DFT results

Sc<sub>2</sub>MnZnC (P4/mmm)
functional: r²SCAN
elastic constant (C11): 249 GPa
elastic constant (C12): 25.2 GPa
elastic constant (C13): 41.6 GPa
elastic constant (C33): 236 GPa
elastic constant (C44): 79.5 GPa
elastic constant (C66): 59.1 GPa

MgPd<sub>5</sub>In<sub>4</sub> (P4/mmm)
functional: r²SCAN
plasma frequency: 7.14 eV
rms Fermi velocity: 10.0 ×10⁵ m/s
resistivity times mean free path: 9.88 ×10⁻¹⁶ Ω m²
lowest plasma frequency: 6.46 eV
highest plasma frequency: 7.46 eV
resistivity times mean free path along best axis: 8.97 ×10⁻¹⁶ Ω m²

RhBi<sub>3</sub> (Pnma)
functional: r²SCAN+rVV10
nearest neighbours (Rh–Bi): 2.76 Å

MoO<sub>3</sub> (P4/nmm)
functional: r²SCAN
electrons per atom (filled shells, Mo 4d): 3.3
band centre from the valence band top (filled shells, Mo 4d): -4.84 eV
electrons per atom (filled shells, O 2p): 4.7
band centre from the valence band top (filled shells, O 2p): -3.10 eV

Ta<sub>4</sub>C<sub>2</sub>N (R-3m)
functional: r²SCAN
colour CIELAB (L*): 78
colour CIELAB (a*): -1
colour CIELAB (b*): 3
colour CIELAB (C*): 3

Ca<sub>2</sub>Rh<sub>3</sub>PdAs<sub>4</sub> (P-4m2)
functional: r²SCAN
interband ε2 (3 eV): 6.5
interband ε2 (5 eV): 7.2

Ca2Mg5Si8O22(OH)2 (C2/m)
functional: r²SCAN
electron effective mass: 0.49 electron masses

AgHf<sub>2</sub>TeO<sub>8</sub> (Cmmm)
functional: r²SCAN
Neel temperature: 46 K
mean field temperature: 171 K
Curie Weiss temperature: -162 K

TiPtZn<sub>2</sub> (P2<sub>1</sub>/m)
functional: r²SCAN
nearest neighbours (Zn–Zn): 2.54 Å
nearest neighbours (Ti–Pt): 2.58 Å

Ca2Mn2Ge2N (C2/m)
functional: r²SCAN
elastic constant (C11): 148 GPa
elastic constant (C12): 34.7 GPa
elastic constant (C13): 33.8 GPa
elastic constant (C22): 118 GPa
elastic constant (C23): 56.9 GPa
elastic constant (C33): 131 GPa

SrReF<sub>6</sub> (Fm-3m)
functional: r²SCAN
nearest neighbours (Re–F): 1.96 Å
nearest neighbours (Sr–F): 2.41 Å

FeTaO<sub>4</sub> (Cmmm)
functional: r²SCAN+U
hole mass (along c): 1.9 m_e
hole mass (along a): 2.3 m_e
hole mass (along b): 23 m_e

C<sub>4</sub>H<sub>12</sub>Cl<sub>4</sub>FeP (P6<sub>3</sub>mc)
functional: r²SCAN+rVV10
bulk modulus: 9 GPa

YbFeNiGe<sub>2</sub> (I-4m2)
functional: r²SCAN
states at the Fermi level: 0.92 per eV per atom

BaRhIrO6 (P312)
functional: r²SCAN
formation energy: -1.4 eV per atom

Hf5Fe4Co (P4/mmm)
functional: r²SCAN
largest spin moment within a sphere: 1.34 μB

Sr3In4Ge2 (C2/m)
functional: r²SCAN
nearest neighbours (In–Ge): 2.80 Å
nearest neighbours (Sr–Ge): 3.22 Å
nearest neighbours (Sr–In): 3.22 Å

Sr<sub>3</sub>UO<sub>6</sub> (P2<sub>1</sub>/c)
functional: r²SCAN with spin–orbit coupling
r2SCAN gap with the coupling: 2.17 eV

TaRu<sub>2</sub>Zn (P4/mmm)
functional: r²SCAN
volume: 15 Å³ per atom

La<sub>12</sub>Co<sub>6</sub>Ni (Im-3)
functional: r²SCAN
field gradient Vzz (La): -8.47 ×10²¹ V/m²
field gradient's asymmetry (La): 0.54
quadrupole coupling size (La): 42.2 MHz
highest NQR line (La): 8.76 MHz
field gradient Vzz (Co): -2.92 ×10²¹ V/m²
field gradient's asymmetry (Co): 0.16

SnF<sub>3</sub> (Fm-3m)
functional: r²SCAN
electron density of states mass: 1.3 m_e
effective density of conduction states at 300 K: 3.8e+19 per cm³
distance to the next conduction band: 2.88 eV
hole mass: 1.3 m_e
hole density of states mass: 7.7 m_e
effective density of valence states at 300 K: 5.4e+20 per cm³

Mn2InO5 (Pbam)
functional: r²SCAN+U
electron effective mass: 1.90 electron masses

Mg<sub>2</sub>Ni<sub>5</sub>B<sub>2</sub>As (P4/mbm)
functional: r²SCAN
plasma frequency: 3.60 eV
rms Fermi velocity: 3.45 ×10⁵ m/s
resistivity times mean free path: 13.9 ×10⁻¹⁶ Ω m²
lowest plasma frequency: 3.06 eV
highest plasma frequency: 4.49 eV
resistivity times mean free path along best axis: 9.82 ×10⁻¹⁶ Ω m²

MgGeP (R-3m)
functional: r²SCAN
reflectance (450 nm): 32 %
reflectance (550 nm): 28 %
reflectance (633 nm): 25 %
reflectance (650 nm): 25 %